{"formula": "full-Heusler Rh2NiSn", "case": "Cu replacing Ni, 1 of 8 replaced", "xc": "PBEsol+DMFT", "largest paramagnetic-state d-shell local moment at long times [μ_B]": 0.782, "maximum equal-time d-shell moment [μ_B]": 1.159}
{"formula": "Cr1 Pt1", "sg": "P4/mmm", "xc": "PBEsol+DMFT", "largest paramagnetic-state d-shell local moment at long times [μ_B]": 1.545, "maximum equal-time d-shell moment [μ_B]": 2.558, "m*/m_band": 2.820}
{"formula": "Ge1 N2 Si1 V4", "sg": "P-6m2", "xc": "PBEsol+DMFT", "largest paramagnetic-state d-shell local moment at long times [μ_B]": 0.312, "maximum equal-time d-shell moment [μ_B]": 1.843}
{"formula": "Cu1 O4 Rh1 Zn1", "sg": "Imma", "xc": "PBEsol+DMFT", "largest paramagnetic-state d-shell local moment at long times [μ_B]": 0.921, "maximum equal-time d-shell moment [μ_B]": 1.380}
{"formula": "Cr1 O8 Rb1 S2", "sg": "P-3", "case": "Te replacing S, 1 of 6 replaced", "xc": "PBEsol+DMFT", "largest paramagnetic-state d-shell local moment at long times [μ_B]": 2.933, "maximum equal-time d-shell moment [μ_B]": 3.067}
{"formula": "Fe4 Mn1", "sg": "Fmmm", "xc": "PBEsol+DMFT", "largest paramagnetic-state d-shell local moment at long times [μ_B]": 1.658, "maximum equal-time d-shell moment [μ_B]": 2.431}
{"formula": "Cr8BC3", "sg": "C2", "xc": "PBEsol+DMFT", "largest paramagnetic-state d-shell local moment at long times [μ_B]": 0.182, "maximum equal-time d-shell moment [μ_B]": 1.902, "m*/m_band": 1.241}
{"formula": "double perovskite strontium aluminum niobate", "case": "Cu replacing Nb, 1 of 4 replaced", "xc": "PBEsol+DMFT", "largest paramagnetic-state d-shell local moment at long times [μ_B]": 0.000, "maximum equal-time d-shell moment [μ_B]": 0.943}
{"formula": "Mn5CuGe2", "sg": "Amm2", "xc": "PBEsol+DMFT", "largest paramagnetic-state d-shell local moment at long times [μ_B]": 2.931, "maximum equal-time d-shell moment [μ_B]": 3.249}
{"formula": "Mn2Pd6Ag", "sg": "C2/m", "xc": "PBEsol+DMFT", "remark": "not the ground state", "largest paramagnetic-state d-shell local moment at long times [μ_B]": 4.139, "maximum equal-time d-shell moment [μ_B]": 4.210}
{"formula": "In3 O6 V1", "sg": "R3", "xc": "PBEsol+DMFT", "largest paramagnetic-state d-shell local moment at long times [μ_B]": 1.957, "maximum equal-time d-shell moment [μ_B]": 2.142}
{"formula": "Co1 In1 Sc2", "sg": "P4/mmm", "xc": "PBEsol+DMFT", "largest paramagnetic-state d-shell local moment at long times [μ_B]": 0.567, "maximum equal-time d-shell moment [μ_B]": 1.505, "m*/m_band": 1.727}
{"formula": "Ba1 Cu1 Ir1 Rh1", "sg": "R3m", "xc": "PBEsol+DMFT", "largest paramagnetic-state d-shell local moment at long times [μ_B]": 0.223, "maximum equal-time d-shell moment [μ_B]": 1.173, "m*/m_band": 1.147}
{"formula": "Co6BSi2", "sg": "P-62m", "xc": "PBEsol+DMFT", "largest paramagnetic-state d-shell local moment at long times [μ_B]": 0.452, "maximum equal-time d-shell moment [μ_B]": 1.459}
{"formula": "Li1 Pd2 Pt1", "sg": "Cmmm", "xc": "PBEsol+DMFT", "largest paramagnetic-state d-shell local moment at long times [μ_B]": 0.058, "maximum equal-time d-shell moment [μ_B]": 0.714, "m*/m_band": 1.071}
{"formula": "Hf1 Mn8 Ni7", "sg": "Cmmm", "case": "intermediate pair", "xc": "PBEsol+DMFT", "largest paramagnetic-state d-shell local moment at long times [μ_B]": 3.608, "maximum equal-time d-shell moment [μ_B]": 3.746}
{"formula": "Co1 Pt3", "sg": "I4/mmm", "case": "Zn replacing Co, 1 of 8 replaced", "xc": "PBEsol+DMFT", "largest paramagnetic-state d-shell local moment at long times [μ_B]": 1.609, "maximum equal-time d-shell moment [μ_B]": 1.889}
{"formula": "Ba1 Ni1 O8 Se2", "sg": "R-3", "case": "neutral interstitial O, supercell size: 36 atoms", "xc": "PBEsol+DMFT", "largest paramagnetic-state d-shell local moment at long times [μ_B]": 1.885, "maximum equal-time d-shell moment [μ_B]": 1.918}
{"formula": "Ir1 Mo3", "sg": "Pm-3n", "xc": "PBEsol+DMFT", "largest paramagnetic-state d-shell local moment at long times [μ_B]": 0.144, "maximum equal-time d-shell moment [μ_B]": 1.769}
{"formula": "CuZnOS", "sg": "P3m1", "case": "(11-20) surface, 5.0 Å film", "xc": "PBEsol+DMFT", "largest paramagnetic-state d-shell local moment at long times [μ_B]": 0.080, "maximum equal-time d-shell moment [μ_B]": 0.580, "m*/m_band": 1.067}
{"formula": "gupeiite (triiron silicide)", "xc": "PBEsol+DMFT", "largest paramagnetic-state d-shell local moment at long times [μ_B]": 2.361, "maximum equal-time d-shell moment [μ_B]": 2.620}
{"formula": "YV2Pd9", "sg": "P4/mmm", "case": "neutral Pd vacancy (site 1 of 4), 24-atom cell", "xc": "PBEsol+DMFT", "largest paramagnetic-state d-shell local moment at long times [μ_B]": 1.621, "maximum equal-time d-shell moment [μ_B]": 2.395}
{"formula": "S7 Se3 Sn3 Zr2", "sg": "P1", "case": "Ti replacing Zr (next to 6 S), 1 of 4 replaced", "xc": "PBEsol+DMFT", "largest paramagnetic-state d-shell local moment at long times [μ_B]": 0.000, "maximum equal-time d-shell moment [μ_B]": 1.380}
{"formula": "Cr1 Mo1 N4 Nb2", "sg": "C2/m", "case": "neutral interstitial N, supercell size: 32 atoms", "xc": "PBEsol+DMFT", "largest paramagnetic-state d-shell local moment at long times [μ_B]": 2.502, "maximum equal-time d-shell moment [μ_B]": 2.810}
{"formula": "Al1 Cr2 O6 Sc1", "sg": "R3", "xc": "PBEsol+DMFT", "largest paramagnetic-state d-shell local moment at long times [μ_B]": 2.919, "maximum equal-time d-shell moment [μ_B]": 3.063}
{"formula": "AuCrTe2", "sg": "R-3m", "xc": "PBEsol+DMFT", "largest paramagnetic-state d-shell local moment at long times [μ_B]": 3.408, "maximum equal-time d-shell moment [μ_B]": 3.611}
{"formula": "Hf6CoPt", "sg": "Pm-3", "xc": "PBEsol+DMFT", "largest paramagnetic-state d-shell local moment at long times [μ_B]": 0.267, "maximum equal-time d-shell moment [μ_B]": 1.540, "m*/m_band": 1.083}
{"formula": "Al1 Co2 Mn1", "sg": "P4/mmm", "case": "Cd replacing Al, 1 of 8 replaced", "xc": "PBEsol+DMFT", "largest paramagnetic-state d-shell local moment at long times [μ_B]": 3.264, "maximum equal-time d-shell moment [μ_B]": 3.479}
{"formula": "CoPt2Ni4", "sg": "C2/m", "xc": "PBEsol+DMFT", "largest paramagnetic-state d-shell local moment at long times [μ_B]": 1.283, "maximum equal-time d-shell moment [μ_B]": 1.780, "m*/m_band": 2.433}
{"formula": "Cr1 In2 O6 Sc1", "sg": "R3", "case": "Sn replacing Cr, 1 of 4 replaced", "xc": "PBEsol+DMFT", "largest paramagnetic-state d-shell local moment at long times [μ_B]": 2.932, "maximum equal-time d-shell moment [μ_B]": 3.050}
{"formula": "Ag1 Mo1 Pt2(110)", "sg": "P4/mmm", "case": "d_slab = 3.9 Å", "xc": "PBEsol+DMFT", "largest paramagnetic-state d-shell local moment at long times [μ_B]": 0.216, "maximum equal-time d-shell moment [μ_B]": 1.814, "m*/m_band": 1.089}
{"formula": "Sc3PdGa2", "sg": "P4/mmm", "xc": "PBEsol+DMFT", "largest paramagnetic-state d-shell local moment at long times [μ_B]": 0.010, "maximum equal-time d-shell moment [μ_B]": 0.769, "m*/m_band": 1.004}